With DFT-r2SCAN, we obtain for hexagonal SnZrHfN (space group P-6m2) a mean Bader charge (Hf) of 1.59 e, a mean Bader charge (Zr) of 1.42 e, a mean Bader charge (Sn) of -1.01 e and a mean Bader charge (N) of -1.99 e.
Calculations on tetragonal Zn7AgCa2 (space group P-4m2) with DFT-r2SCAN yield a states at the Fermi level of 0.45 per eV per atom.